1. HfZrTiSiS8 (I-4, No. 82): HSE06 calculated smallest direct gap 1.292 eV